Simulation summary

Na6CS (Pmmm, orthorhombic), external pressure of 3 GPa; DFT (PBEsol); longest Na–neighbour distance in the first coordination sphere: 3.014 angstrom; volume strain ε_V: -11.00 %
Cd2HgS2Se (P3m1, trigonal), under biaxial strain of +1.6% in the (0001) plane, other dimensions fixed; optB86b-vdW; ΔE vs. the undeformed cell: 4.765 meV per atom; average in-plane stress (tensile positive): 1.813 GPa
Li2Pt7Pd7 (Cm, monoclinic), -0.8% equibiaxial strain in (010); PET-OMat-S (machine-learned potential); volume: 15 Å³ per atom
WMoSe3Te (P3m1, trigonal); DFT-LDA (remark: without LO-TO splitting); highest phonon wavenumber at q = 0 (without LO–TO splitting): 344 cm-1